Simulation summary

- Ti4Cr2O11 (#2): DFT-HSE06 highest Cr on-site moment magnitude within atom-centered spheres 2.40 μ_B
- VZr15O32 (#1): DFT-HSE06 highest V on-site moment magnitude within atom-centered spheres 0.77 μ_B
- rutile RuO2: DFT-HSE06 highest Ru on-site moment magnitude within atom-centered spheres 1.07 μ_B
- Ag3F4 (I-42d): DFT-HSE06 highest Ag on-site moment magnitude within atom-centered spheres 0.58 μ_B
- IrCs5O6 (#12): DFT-HSE06 highest Ir on-site moment magnitude within atom-centered spheres 0.79 μ_B, highest O on-site moment magnitude within atom-centered spheres 0.23 μ_B
- CoSO4 (#82): DFT-HSE06 highest Co on-site moment magnitude within atom-centered spheres 2.56 μ_B [expt.: CoSO4 (β, Pnma): ordered moment = 3.84 μB (for Co, 4.2 K, neutron diffraction)]
- NiMgBaF7 (#14): DFT-HSE06 highest Ni on-site moment magnitude within atom-centered spheres 0.85 μ_B
- Rb5O2Cl2 (#12): DFT-HSE06 highest O on-site moment magnitude within atom-centered spheres 0.51 μ_B
- Ni2MgF6 (#162): DFT-HSE06 highest Ni on-site moment magnitude within atom-centered spheres 1.76 μ_B
- VAlCe2O6 (#14): DFT-HSE06 highest V on-site moment magnitude within atom-centered spheres 1.50 μ_B, highest Ce on-site moment magnitude within atom-centered spheres 0.95 μ_B
- Nb2CeK3O8 (#164): DFT-HSE06 highest Ce on-site moment magnitude within atom-centered spheres 0.94 μ_B
- IrSnCrO6 (#102): DFT-HSE06 highest Cr on-site moment magnitude within atom-centered spheres 2.39 μ_B, highest Ir on-site moment magnitude within atom-centered spheres 0.84 μ_B, highest O on-site moment magnitude within atom-centered spheres 0.12 μ_B